{"formula": "zirconium mononitride (ZrN)", "sg": "Fm-3m", "case": "under uniaxial tension along [111], all other stress components relaxed", "xc": "r2SCAN", "lateral strain ε_lat parallel to [1-10] at 15% axial extension [%]": -3.2, "lateral strain ε_lat parallel to [1-10] at 17.5% axial extension [%]": -3.5}
{"formula": "calcia (CaO)", "sg": "Fm-3m", "case": "under uniaxial tension along [110], all other stress components relaxed", "xc": "r2SCAN", "remark": "past the first instability in r2SCAN", "strain perpendicular to both the pulling direction and [001] at 32.5% axial extension [%]": 0.6, "strain perpendicular to both the pulling direction and [001] at 35% axial extension [%]": 1.2, "strain perpendicular to both the pulling direction and [001] at 37.5% axial extension [%]": 1.7}
{"formula": "BAs", "sg": "F-43m", "case": "in compression along [110], other stresses relaxed", "xc": "r2SCAN", "transverse strain perpendicular to the loading direction and to [001] at 12% compressive strain [%]": 0.3, "transverse strain perpendicular to the loading direction and to [001] at 14% compressive strain [%]": 0.6, "transverse strain perpendicular to the loading direction and to [001] at 16% compressive strain [%]": 1.5, "transverse strain perpendicular to the loading direction and to [001] at 18% compressive strain [%]": 2.6, "transverse strain perpendicular to the loading direction and to [001] at 18.5% compressive strain [%]": 3.3, "transverse strain perpendicular to the loading direction and to [001] at 20% compressive strain [%]": 4.5}
{"formula": "Ru", "sg": "P63/mmc", "case": "ordered alloy with Sn on 1 of 16 Ru sites, neutral Ru15Sn cell of symmetry P-6m2, in tension along [0001], other stresses relaxed", "xc": "r2SCAN", "remark": "run without spin, though a magnetic state lies lower at the highest stress", "lateral strain ε_lat parallel to [2-1-10] at 11.2% axial extension [%]": -2.2, "lateral strain ε_lat parallel to [2-1-10] at 12.5% axial extension [%]": -2.4, "lateral strain ε_lat parallel to [2-1-10] at 15% axial extension [%]": -2.8, "lateral strain ε_lat parallel to [2-1-10] at 17.5% axial extension [%]": -3.2}